formula  symmetry  case  functional  remark  result
amorphous In-Sn-Zn-O (In:Sn:Zn = 4:1:1)  -  -  r2SCAN meta-GGA  a learned potential made the glass; this method missed its lab check  density 6.72 g/cm³
solid Mn(C5H5)(C3F4)(CO)2 (C3F4 has SMILES FC(F)=C=C(F)F)  -  molecular crystal, space group P-1, 2 formula units per primitive cell  rev-vdW-DF2  -  density ρ 1.947 g cm⁻³; wavenumber of the lowest-lying optical phonon at the Brillouin zone center 31 cm-1
monoclinic (P21/c) Hf0.5Zr0.5O2 with N on 3.12% of the anion sites and compensating vacancies on 1.56% of the O sites  -  clamped to the polar phase's (111) plane at -2% biaxial strain, in its own lowest orientation, one quasi-random Hf16Zr16O61N2 cell  r2SCAN+rVV10  the monoclinic phase is strongly distorted  theoretical density 7.988 g cm⁻³; effective polar-mode frequency 318 cm-1
solid Zn(C8H14NO)2 (C8H14NO has SMILES CC([O-])=CC(C)=NC(C)C)  -  molecular crystal, space group Iba2, 4 formula units per primitive cell  rev-vdW-DF2  -  density ρ 1.364 g cm⁻³; min(a, b, c) 10.617 Å; second largest of the lattice parameters a, b and c 15.532 Å; longest cell axis length 20.416 Å; wavenumber of the lowest-lying optical phonon at the Brillouin zone center 29 cm-1
tetragonal (P42/nmc) Hf0.5Zr0.5O2 with Ga on 3.12% of the cation sites and P on 3.12% of the cation sites  -  stress-free, one quasi-random Hf15Zr15GaPO64 cell  r2SCAN+rVV10  the tetragonal cell is distorted, and is tetragonal only on average  theoretical density 8.080 g cm⁻³; effective polar-mode frequency 209 cm-1
rhodium  Fm-3m, cubic  randomly distributed substitutional Nb on Rh sites, 12.0 per 100 lattice sites  GGA-PBEsol  -  calculated density 12.1 g cm⁻³; volumetric strain with respect to the ideal crystal with an equal number of sites (error bar of at least 0.5 percentage points) 3.6 %
solid Hf(C15H39N4Si3)(Me) (C15H39N4Si3 has SMILES C[Si](C)(C)[N-]CCN(CC[N-][Si](C)(C)C)CC[N-][Si](C)(C)C)  -  molecular crystal, space group Pbca, 8 formula units per primitive cell, hypothetical packing copied from the Zr analogue  rev-vdW-DF2  -  density ρ 1.477 g cm⁻³; min(a, b, c) 15.778 Å; second largest of the lattice parameters a, b and c 17.580 Å; longest cell axis length 17.940 Å
P42/nmc-phase Hf0.75Zr0.25O2 whose cation sites are 12.5% Sc and whose O sites are 3.12% vacant, the vacancies compensating the dopant  -  stress-free, one quasi-random Hf21Zr7Sc4O62 cell  r2SCAN+rVV10  -  theoretical density 8.804 g cm⁻³; effective polar-mode frequency 225 cm-1
Eu-substituted polar orthorhombic HfO2 with Eu on 18.8% of cation sites and 4.69% of the O sites vacant to compensate it  -  stress-free, one quasi-random Hf26Eu6O61 cell  r2SCAN+rVV10  the polar phase is strongly distorted; a more distorted form of the stress-free polar phase is lower  theoretical density 9.798 g cm⁻³; effective polar-mode frequency 262 cm-1
monoclinic P21/c Hf0.5Zr0.5O2 co-doped with Sr (6.25%) and Nb (12.5%) on the cation sublattice  -  stress-free, one quasi-random Hf13Zr13Nb4Sr2O64 cell  r2SCAN+rVV10  -  theoretical density 7.555 g cm⁻³; effective polar-mode frequency 332 cm-1
solid BiNi(thd)2(hfac)3  -  molecular crystal, space group P21/c, 4 formula units per primitive cell, an ordered model of a disordered crystal  rev-vdW-DF2  -  density ρ 1.783 g cm⁻³; lattice parameter along the unique axis 13.444 Å
silicon and tin co-doped tetragonal-phase ZrO2 (P42/nmc), at 3.12% and 3.12% of cation sites, respectively  -  stress-free, one quasi-random Zr30SiSnO64 cell  r2SCAN+rVV10  -  theoretical density 6.045 g cm⁻³; effective polar-mode frequency 218 cm-1
wurtzite ZnO with Cd on 8.33% of the cation sites  -  (0001) film at -2% biaxial strain, one quasi-random Zn44Cd4O48 cell  r2SCAN+rVV10  -  theoretical density 6.007 g cm⁻³; effective polar phonon frequency perpendicular to c 406 cm-1; c-axis effective polar phonon wavenumber 405 cm-1
solid In(C13H25N2)(Me)2 (C13H25N2 has SMILES CC(=CC(C)=NC(C)(C)C)[N-]C(C)(C)C)  -  molecular crystal, space group Fdd2, 2 formula units per primitive cell, hypothetical packing copied from the Al analogue  rev-vdW-DF2  the real compound may be bridged, and far less volatile  density ρ 1.360 g cm⁻³; min(a, b, c) 8.062 Å; second largest of the lattice parameters a, b and c 17.752 Å; longest cell axis length 24.177 Å
ruthenium aluminide  Pm-3m, cubic  randomly distributed substitutional Ti on Al sites, 11.8 per 100 lattice sites, or 24% of the Al sites  GGA-PBEsol  -  calculated density 8.22 g cm⁻³; volumetric strain with respect to the ideal crystal with an equal number of sites (error bar of at least 0.5 percentage points) 1.8 %
Tb-substituted polar orthorhombic Hf0.5Zr0.5O2 with Tb on 6.25% of cation sites and 1.56% of the O sites vacant to compensate it  -  stress-free, one quasi-random Hf15Zr15Tb2O63 cell  r2SCAN+rVV10  -  theoretical density 8.220 g cm⁻³; effective polar-mode frequency 302 cm-1
solid phase of MoSF4  -  chain structure, space group Pca21, 24 formula units per primitive cell  rev-vdW-DF2  the volume may be wrong, to judge by measurements  density ρ 3.102 g cm⁻³; min(a, b, c) 8.393 Å; second largest of the lattice parameters a, b and c 11.127 Å; longest cell axis length 28.065 Å
ruthenium  P63/mmc, hexagonal  randomly distributed substitutional Zr on Ru sites, 3.1 per 100 lattice sites  GGA-PBEsol  -  calculated density 12.5 g cm⁻³; volumetric strain with respect to the ideal crystal with an equal number of sites (error bar of at least 0.5 percentage points) 1.5 %
aluminum  Fm-3m, cubic  randomly distributed substitutional Cu on Al sites, 12.0 per 100 lattice sites  GGA-PBEsol  -  calculated density 3.36 g cm⁻³; volumetric strain with respect to the ideal crystal with an equal number of sites (error bar of at least 0.5 percentage points) -4.4 %
wz-GaN:Sr,Sn with 8.33% Sr and 8.33% Sn as percentages of all cation sites  -  stress-free, one quasi-random Ga40Sr4Sn4N48 cell  r2SCAN+rVV10  -  theoretical density 6.062 g cm⁻³; effective polar phonon frequency perpendicular to c 508 cm-1; c-axis effective polar phonon wavenumber 480 cm-1
Ni2Al3  P-3m1, trigonal  oxygen atoms inserted at random interstitial positions, 12.0 per 100 lattice sites, begun near sites of Ni, with those atoms pushed between the sites instead  GGA-PBEsol  not fully relaxed  calculated density 4.99 g cm⁻³; volumetric strain with respect to the ideal crystal with an equal number of sites (error bar of at least 0.5 percentage points) 2.7 %
nickel monoaluminide  Pm-3m, cubic  randomly distributed substitutional Ar on Al sites, 2.8 per 100 lattice sites, or 6% of the Al sites  GGA-PBEsol  many defects may have changed form on relaxing  calculated density 5.95 g cm⁻³; volumetric strain with respect to the ideal crystal with an equal number of sites (error bar of at least 0.5 percentage points) 3.3 %
P42/nmc-phase Hf0.75Zr0.25O2 whose cation sites are 6.25% Al and whose O sites are 1.56% vacant, the vacancies compensating the dopant  -  stress-free, one quasi-random Hf23Zr7Al2O63 cell  r2SCAN+rVV10  the tetragonal cell is distorted, and is tetragonal only on average  theoretical density 9.128 g cm⁻³
scandium trialuminide  Pm-3m, cubic  randomly distributed substitutional Mg on Al sites, 5.8 per 100 lattice sites, or 8% of the Al sites  GGA-PBEsol  -  calculated density 3.02 g cm⁻³; volumetric strain with respect to the ideal crystal with an equal number of sites (error bar of at least 0.5 percentage points) 1.7 %